Simulation summary

crystal; space group; theory; magnetization M [μB/atom]
Tl₂NpF₆; #63; DFT (r2SCAN); 0.00